Relaxed structures from a DFT study of Ge on Al's site at the Sb core of the 90° Shockley partial in AlSb (F-43m)

They can include metastable forms and reference structures, such as a clean host or a free molecule. Learned potentials proposed many of the starting structures, and made any amorphous part.

The defect in the dipole's cell (Al287GeSb288, charge -3), relaxed in r2SCAN:
576
Lattice="21.3824 -21.4636 0.0156 23.9224 21.4636 -0.0279 0 0 17.4789" pbc="T T T"
Sb 22.241 -18.344 0.026
Al 24.735 -17.435 0.026
Sb 17.037 -14.793 0.016
Sb 24.63 -14.756 0.018
Al 19.566 -13.881 0.018
Al 27.117 -13.809 0.01
Sb 11.95 -11.217 0.018
Sb 19.55 -11.194 0.016
Sb 27.093 -11.145 0.007
Al 22.079 -10.293 0.014
Sb 22.126 -7.613 0.016
Sb 29.632 -7.597 0.001
Al 9.375 -6.677 0.022
Al 17.091 -6.71 0.008
Al 24.653 -6.703 0.012
Al 32.147 -6.725 0.009
Sb 32.233 -4.062 0.017
Sb 39.494 -4.135 0.026
Sb 9.284 -3.995 0.027
Sb 17.226 -4.03 0.005
Sb 24.786 -4.027 0.015
Al 34.738 -3.176 0.043
Al 4.184 -3.122 0.022
Al 19.795 -3.14 0.013
Al 27.316 -3.112 0.012
Sb 20.163 -0.477 0.011
Sb 41.616 -0.488 0.003
Sb 27.627 -0.444 0.011
Al 39.039 0.312 0.05
Al 1.259 0.449 0.045
Al 22.695 0.447 0.01
Al 30.168 0.468 0.013
Sb 38.529 2.989 0.007
Sb 23.015 3.115 0.01
Sb 30.598 3.123 0.016
Sb 15.628 3.261 0
Al 25.553 4.028 0.017
Al 41.041 3.979 -0.009
Al 18.121 4.077 0.009
Sb 33.291 6.638 0.009
Sb 18.198 6.731 0.006
Sb 25.68 6.706 0.008
Al 35.85 7.52 -0.004
Al 20.7 7.611 0.003
Al 28.218 7.598 0.015
Sb 20.727 10.276 0.002
Sb 28.261 10.281 0.004
Al 15.723 11.121 0.006
Al 23.23 11.183 -0.002
Al 30.797 11.172 0.01
Sb 15.703 13.768 0.02
Sb 23.195 13.854 -0.005
Sb 30.774 13.859 -0.002
Al 18.189 14.682 0.004
Al 25.703 14.757 -0.006
Sb 25.598 17.431 -0.01
Al 20.555 18.308 -0.005
Sb 3.809 -0.454 0.109
Sb 35.258 -0.545 0.083
Al 8.667 0.433 0.07
Al 33.208 3.928 0.05
Al 15.09 0.672 0.331
Al 12.728 0.665 1.415
Sb 13.326 -3.903 2.027
Al 13.263 -6.613 2.122
Sb 11.931 3.174 2.066
Al 7.062 4.085 2.15
Al 9.472 7.652 2.125
Sb 18.461 -18.346 2.197
Al 20.97 -17.438 2.206
Sb 20.858 -14.76 2.2
Sb 28.363 -14.716 2.177
Al 15.736 -13.916 2.203
Al 23.371 -13.861 2.199
Sb 15.744 -11.206 2.194
Sb 23.342 -11.184 2.195
Sb 30.831 -11.16 2.169
Al 10.695 -10.257 2.207
Al 18.283 -10.296 2.204
Al 25.851 -10.269 2.196
Al 33.349 -10.323 2.18
Sb 33.345 -7.678 2.182
Sb 18.333 -7.604 2.21
Sb 25.892 -7.598 2.194
Sb 10.711 -7.537 2.201
Al 35.843 -6.808 2.217
Al 20.878 -6.712 2.204
Al 28.408 -6.699 2.186
Sb 5.505 -3.995 2.215
Sb 21.015 -4.032 2.213
Sb 28.523 -4.028 2.189
Al 38.291 -3.178 2.21
Al 15.971 -3.078 2.169
Al 23.563 -3.12 2.204
Al 31.043 -3.133 2.191
Sb 37.777 -0.583 2.201
Sb 23.878 -0.451 2.219
Sb 31.365 -0.467 2.171
Al 33.967 0.346 2.249
Al 19.037 0.432 2.229
Al 42.82 0.45 2.172
Al 26.432 0.464 2.212
Sb 34.521 3.007 2.218
Sb 4.604 3.118 2.194
Sb 19.287 3.107 2.195
Sb 26.802 3.13 2.204
Al 37.163 3.842 2.181
Al 21.796 4.018 2.2
Al 29.379 4.008 2.229
Al 14.376 4.154 2.155
Sb 37.125 6.578 2.18
Sb 21.921 6.693 2.19
Sb 29.486 6.697 2.201
Sb 14.444 6.795 2.185
Al 16.96 7.608 2.189
Al 24.435 7.608 2.193
Al 32.05 7.551 2.216
Sb 16.974 10.26 2.192
Sb 24.483 10.287 2.186
Sb 32.086 10.264 2.193
Al 19.474 11.153 2.189
Al 27.003 11.194 2.188
Sb 19.441 13.812 2.19
Sb 26.984 13.875 2.183
Al 21.927 14.738 2.181
Al 29.508 14.785 2.186
Sb 21.823 17.405 2.176
Al 24.303 18.325 2.174
Sb 23.965 20.996 2.184
Sb 35.841 -4.169 2.25
Al 8.029 -3.042 2.251
Sb 16.542 -0.456 2.264
Al 5.119 0.463 2.268
Sb 7.72 -0.367 2.423
Sb 12.768 -0.409 3.944
Sb 14.507 -7.534 4.346
Al 12.168 -3.009 4.271
Al 39.091 0.409 4.265
Sb 15.541 3.11 4.32
Al 10.731 4.129 4.275
Sb 10.717 6.786 4.298
Sb 22.242 -18.338 4.393
Al 24.742 -17.434 4.394
Sb 17.065 -14.769 4.383
Sb 24.624 -14.761 4.385
Al 19.589 -13.869 4.386
Al 27.123 -13.855 4.377
Sb 11.957 -11.205 4.388
Sb 19.566 -11.187 4.383
Sb 27.081 -11.188 4.377
Al 22.091 -10.29 4.382
Al 29.586 -10.3 4.361
Al 14.483 -10.249 4.369
Sb 22.139 -7.612 4.381
Sb 29.591 -7.647 4.371
Al 32.107 -6.824 4.367
Al 17.071 -6.671 4.393
Al 24.662 -6.698 4.379
Al 9.458 -6.554 4.392
Sb 32.125 -4.191 4.368
Sb 39.505 -4.104 4.39
Sb 17.169 -3.981 4.405
Sb 24.8 -4.025 4.38
Sb 9.49 -3.819 4.4
Al 34.596 -3.293 4.43
Al 4.158 -3.13 4.389
Al 19.761 -3.119 4.395
Al 27.329 -3.113 4.379
Sb 3.794 -0.458 4.389
Sb 41.646 -0.467 4.361
Sb 27.661 -0.449 4.384
Al 15.268 0.421 4.421
Al 22.676 0.449 4.425
Al 30.228 0.399 4.407
Al 1.263 0.457 4.379
Sb 23.022 3.117 4.385
Sb 30.662 3.074 4.401
Sb 38.57 3.072 4.358
Sb 8.237 3.261 4.368
Al 33.296 3.881 4.431
Al 18.045 3.999 4.369
Al 25.559 4.034 4.385
Al 41.087 4.009 4.354
Sb 33.319 6.607 4.407
Sb 18.164 6.672 4.37
Sb 25.692 6.717 4.375
Al 35.866 7.538 4.366
Al 20.671 7.575 4.372
Al 28.229 7.622 4.376
Al 13.212 7.658 4.365
Sb 20.714 10.244 4.368
Sb 13.208 10.304 4.366
Sb 28.287 10.312 4.369
Al 15.727 11.136 4.374
Al 23.215 11.167 4.37
Al 30.828 11.222 4.367
Sb 15.71 13.783 4.38
Sb 23.186 13.841 4.365
Sb 30.842 13.929 4.363
Al 18.193 14.703 4.374
Al 25.69 14.749 4.365
Sb 25.58 17.422 4.361
Al 20.572 18.323 4.361
Sb 20.125 -0.456 4.475
Sb 34.266 -0.664 4.699
Al 8.831 0.673 4.706
Al 11.188 0.659 5.792
Sb 11.906 3.176 6.442
Sb 30.833 -11.169 6.544
Sb 13.315 -3.9 6.546
Al 31.013 -3.166 6.543
Al 38.248 -3.176 6.547
Sb 31.587 -0.576 6.471
Sb 38.019 -0.495 6.488
Al 42.845 0.458 6.547
Al 14.398 4.048 6.517
Sb 14.429 6.716 6.535
Al 9.477 7.637 6.5
Al 16.938 7.58 6.55
Sb 19.448 13.797 6.544
Sb 26.973 13.86 6.547
Al 21.93 14.741 6.55
Al 29.495 14.761 6.542
Sb 21.833 17.414 6.545
Sb 18.459 -18.341 6.581
Al 20.973 -17.441 6.583
Sb 20.859 -14.761 6.577
Sb 28.358 -14.711 6.579
Al 15.785 -13.865 6.566
Al 23.373 -13.865 6.574
Sb 15.766 -11.17 6.551
Sb 23.338 -11.187 6.57
Al 10.696 -10.253 6.571
Al 18.304 -10.282 6.566
Al 25.847 -10.277 6.56
Al 33.343 -10.304 6.567
Sb 33.34 -7.659 6.569
Sb 18.351 -7.6 6.561
Sb 25.883 -7.606 6.566
Sb 10.71 -7.536 6.574
Al 35.853 -6.822 6.584
Al 20.893 -6.711 6.566
Al 28.398 -6.716 6.56
Al 13.26 -6.61 6.552
Sb 35.822 -4.181 6.603
Sb 28.501 -4.053 6.566
Sb 5.479 -4.027 6.563
Sb 21.032 -4.036 6.563
Al 7.991 -3.067 6.566
Al 23.579 -3.123 6.567
Al 15.927 -3.045 6.613
Sb 23.931 -0.459 6.579
Al 18.815 0.442 6.642
Al 4.902 0.451 6.618
Al 26.464 0.465 6.567
Sb 34.731 3.042 6.614
Sb 4.593 3.128 6.571
Sb 19.254 3.1 6.562
Sb 26.813 3.135 6.563
Al 21.776 4.005 6.56
Al 29.385 4.019 6.553
Al 37.272 3.973 6.561
Al 7.061 4.091 6.58
Sb 21.912 6.683 6.557
Sb 29.486 6.708 6.556
Sb 37.183 6.671 6.553
Al 24.428 7.599 6.555
Al 32.043 7.582 6.559
Sb 16.966 10.239 6.552
Sb 24.477 10.277 6.552
Sb 32.083 10.286 6.552
Al 19.469 11.136 6.55
Al 26.997 11.182 6.551
Al 24.316 18.334 6.551
Sb 24.015 21.013 6.561
Sb 7.39 -0.445 6.662
Sb 16.205 -0.372 6.784
Al 35.512 0.435 6.753
Sb 11.155 -0.433 8.303
Al 11.8 -3.034 8.633
Al 30.307 0.421 8.636
Al 10.742 4.112 8.641
Sb 27.088 -11.151 8.749
Al 14.494 -10.28 8.742
Al 29.6 -10.272 8.73
Sb 14.541 -7.582 8.715
Sb 29.623 -7.611 8.743
Sb 32.186 -4.089 8.748
Sb 39.499 -4.128 8.707
Sb 17.229 -4.024 8.746
Al 27.328 -3.104 8.747
Sb 20.165 -0.474 8.75
Sb 41.666 -0.475 8.736
Sb 27.71 -0.443 8.726
Al 22.697 0.447 8.745
Al 39.132 0.406 8.698
Sb 8.3 3.124 8.733
Sb 23.013 3.116 8.745
Sb 30.669 3.097 8.715
Sb 15.625 3.261 8.738
Al 33.288 3.924 8.743
Al 25.551 4.029 8.738
Al 41.088 4.012 8.749
Al 18.117 4.079 8.747
Sb 33.314 6.639 8.731
Sb 18.195 6.733 8.74
Sb 25.679 6.708 8.741
Sb 10.708 6.767 8.684
Al 35.865 7.549 8.737
Al 13.213 7.621 8.719
Al 20.698 7.609 8.741
Al 28.216 7.604 8.736
Sb 13.208 10.273 8.727
Sb 20.729 10.272 8.738
Sb 28.261 10.286 8.737
Al 15.725 11.114 8.738
Al 23.23 11.183 8.737
Al 30.797 11.177 8.738
Sb 15.709 13.761 8.748
Sb 23.198 13.854 8.734
Sb 30.774 13.863 8.734
Al 18.194 14.68 8.719
Al 25.705 14.759 8.736
Sb 25.603 17.433 8.735
Al 20.564 18.311 8.726
Sb 22.239 -18.341 8.775
Al 24.735 -17.435 8.771
Sb 17.06 -14.764 8.761
Sb 24.628 -14.757 8.761
Al 19.586 -13.865 8.764
Al 27.115 -13.813 8.752
Sb 11.956 -11.195 8.762
Sb 19.561 -11.18 8.759
Al 22.088 -10.285 8.756
Sb 22.133 -7.605 8.759
Al 9.377 -6.676 8.762
Al 17.096 -6.702 8.75
Al 24.66 -6.698 8.754
Al 32.137 -6.747 8.757
Sb 9.285 -3.994 8.768
Sb 24.796 -4.022 8.758
Al 34.706 -3.287 8.835
Al 4.189 -3.121 8.766
Al 19.799 -3.136 8.753
Al 8.666 0.434 8.812
Al 1.27 0.454 8.806
Sb 38.57 3.063 8.757
Sb 3.817 -0.452 8.859
Al 15.088 0.672 9.071
Sb 35.161 -0.675 9.159
Al 12.727 0.664 10.155
Sb 13.326 -3.902 10.768
Sb 37.843 -0.656 10.761
Sb 11.93 3.173 10.806
Sb 20.858 -14.76 10.949
Sb 28.363 -14.715 10.919
Al 15.735 -13.917 10.946
Al 23.372 -13.86 10.944
Sb 15.744 -11.207 10.937
Sb 23.343 -11.182 10.94
Sb 30.827 -11.161 10.913
Al 18.283 -10.296 10.945
Al 25.854 -10.267 10.939
Al 33.343 -10.324 10.929
Sb 33.337 -7.678 10.937
Sb 25.896 -7.596 10.938
Sb 10.712 -7.534 10.944
Al 20.879 -6.712 10.945
Al 28.412 -6.695 10.929
Al 13.264 -6.611 10.865
Sb 28.527 -4.023 10.933
Al 38.279 -3.282 10.903
Al 15.971 -3.078 10.91
Al 23.567 -3.118 10.942
Al 31.051 -3.142 10.942
Sb 23.894 -0.45 10.946
Sb 31.352 -0.473 10.907
Al 42.801 0.449 10.942
Al 26.456 0.462 10.907
Sb 4.605 3.118 10.938
Sb 19.286 3.109 10.932
Sb 26.804 3.131 10.918
Al 37.151 3.845 10.934
Al 21.796 4.02 10.934
Al 29.377 4.01 10.894
Al 7.062 4.085 10.892
Al 14.376 4.152 10.895
Sb 37.121 6.58 10.921
Sb 21.92 6.695 10.928
Sb 29.485 6.7 10.914
Sb 14.445 6.794 10.924
Al 16.961 7.605 10.927
Al 24.435 7.608 10.927
Al 32.045 7.568 10.92
Al 9.471 7.651 10.868
Sb 16.975 10.255 10.927
Sb 24.482 10.286 10.925
Sb 32.084 10.276 10.92
Al 19.474 11.151 10.921
Al 27.003 11.192 10.924
Sb 19.441 13.811 10.913
Sb 26.984 13.873 10.924
Al 21.927 14.736 10.918
Al 29.509 14.783 10.926
Sb 21.82 17.405 10.911
Al 24.301 18.325 10.915
Sb 23.952 20.996 10.936
Sb 18.462 -18.346 10.961
Al 20.972 -17.437 10.96
Al 10.695 -10.254 10.951
Sb 18.333 -7.603 10.952
Al 35.855 -6.88 10.97
Sb 35.84 -4.257 11.012
Sb 5.506 -3.997 10.957
Sb 21.018 -4.031 10.954
Al 8.03 -3.043 10.993
Sb 16.542 -0.456 11.003
Al 19.036 0.435 10.966
Al 5.122 0.463 11.017
Sb 34.493 3.048 10.97
Al 33.856 0.424 11.15
Sb 7.723 -0.367 11.166
Sb 12.77 -0.41 12.684
Al 12.168 -3.009 13.012
Al 10.732 4.126 13.016
Sb 10.716 6.782 13.038
Sb 22.249 -18.339 13.14
Al 24.747 -17.429 13.138
Sb 17.034 -14.806 13.128
Sb 24.63 -14.754 13.127
Al 19.564 -13.889 13.132
Al 27.129 -13.842 13.119
Sb 11.953 -11.218 13.132
Sb 19.553 -11.204 13.125
Sb 27.095 -11.17 13.118
Al 14.477 -10.26 13.113
Al 22.081 -10.298 13.124
Al 29.601 -10.27 13.104
Sb 22.135 -7.618 13.123
Sb 29.624 -7.606 13.114
Sb 14.505 -7.543 13.088
Al 17.067 -6.676 13.134
Al 24.659 -6.699 13.12
Al 32.14 -6.747 13.121
Al 9.457 -6.554 13.133
Sb 32.212 -4.087 13.124
Sb 39.503 -4.133 13.111
Sb 17.167 -3.985 13.144
Sb 24.8 -4.024 13.121
Sb 9.49 -3.82 13.141
Al 4.154 -3.133 13.13
Al 19.758 -3.12 13.133
Al 27.331 -3.111 13.119
Sb 3.785 -0.461 13.132
Sb 41.537 -0.488 13.08
Sb 27.636 -0.441 13.115
Al 38.921 0.319 13.073
Al 1.252 0.454 13.128
Al 30.17 0.482 13.075
Sb 38.509 2.997 13.105
Sb 15.544 3.109 13.059
Sb 23.025 3.117 13.118
Sb 30.597 3.134 13.11
Sb 8.239 3.259 13.108
Al 18.048 4 13.109
Al 25.563 4.033 13.108
Al 33.199 3.962 13.134
Al 41.039 3.968 13.11
Sb 18.166 6.673 13.11
Sb 25.693 6.715 13.108
Sb 33.287 6.661 13.13
Al 35.853 7.52 13.113
Al 20.672 7.579 13.112
Al 28.231 7.616 13.102
Al 13.211 7.652 13.106
Sb 13.208 10.296 13.108
Sb 20.71 10.25 13.108
Sb 28.287 10.306 13.104
Al 15.733 11.108 13.12
Al 23.215 11.166 13.109
Al 30.826 11.219 13.104
Sb 15.719 13.746 13.136
Sb 23.182 13.84 13.106
Sb 30.842 13.926 13.102
Al 18.195 14.68 13.103
Al 25.688 14.745 13.105
Sb 25.574 17.419 13.102
Al 20.559 18.314 13.093
Al 34.705 -3.193 13.179
Sb 35.185 -0.564 13.213
Sb 20.128 -0.457 13.209
Al 15.269 0.421 13.161
Al 22.68 0.449 13.151
Al 8.834 0.671 13.447
Al 11.19 0.658 14.532
Sb 11.909 3.174 15.182
Al 9.478 7.638 15.238
Sb 18.443 -18.362 15.317
Al 20.958 -17.45 15.32
Sb 20.851 -14.769 15.316
Sb 28.36 -14.71 15.318
Al 15.715 -13.945 15.308
Al 23.367 -13.866 15.313
Sb 15.733 -11.23 15.291
Sb 23.34 -11.186 15.309
Sb 30.832 -11.167 15.283
Al 10.694 -10.258 15.313
Al 18.275 -10.316 15.306
Al 25.851 -10.267 15.299
Al 33.341 -10.305 15.304
Sb 33.341 -7.659 15.308
Sb 18.336 -7.626 15.3
Sb 25.894 -7.593 15.305
Sb 10.709 -7.54 15.314
Al 35.853 -6.835 15.325
Al 20.879 -6.725 15.304
Al 28.412 -6.69 15.299
Al 13.258 -6.614 15.292
Sb 35.854 -4.207 15.342
Sb 5.477 -4.032 15.302
Sb 21.022 -4.047 15.301
Sb 28.53 -4.016 15.307
Sb 13.315 -3.902 15.285
Al 38.299 -3.227 15.308
Al 7.989 -3.069 15.306
Al 23.569 -3.129 15.304
Al 31.061 -3.143 15.309
Sb 37.9 -0.616 15.317
Sb 23.915 -0.463 15.314
Sb 31.33 -0.453 15.281
Al 42.771 0.427 15.276
Al 26.44 0.473 15.303
Sb 34.437 2.962 15.323
Sb 4.598 3.128 15.31
Sb 19.259 3.1 15.301
Sb 26.79 3.14 15.304
Al 37.131 3.768 15.307
Al 14.401 4.045 15.257
Al 21.783 4.005 15.299
Al 29.351 4.035 15.305
Al 7.064 4.093 15.319
Sb 37.1 6.527 15.293
Sb 14.432 6.712 15.274
Sb 21.914 6.684 15.296
Sb 29.474 6.718 15.299
Al 16.942 7.576 15.295
Al 24.433 7.595 15.295
Al 32.029 7.591 15.31
Sb 16.969 10.232 15.304
Sb 24.478 10.273 15.292
Sb 32.076 10.291 15.297
Al 19.468 11.142 15.294
Al 26.999 11.174 15.291
Sb 19.439 13.803 15.294
Sb 26.972 13.853 15.286
Al 21.923 14.74 15.29
Al 29.494 14.755 15.283
Sb 21.817 17.412 15.285
Al 24.3 18.333 15.288
Sb 23.967 21.009 15.291
Al 15.926 -3.046 15.352
Sb 7.39 -0.447 15.4
Ge 33.931 0.261 15.38
Al 18.82 0.442 15.379
Al 4.904 0.45 15.354
Sb 16.209 -0.372 15.523
Sb 11.157 -0.434 17.042
Al 11.8 -3.035 17.371
Al 10.743 4.112 17.379
Sb 10.709 6.766 17.421
Al 14.485 -10.295 17.478
Al 29.604 -10.262 17.467
Sb 14.537 -7.594 17.452
Sb 8.302 3.124 17.471
Al 13.215 7.619 17.455
Sb 13.21 10.269 17.46
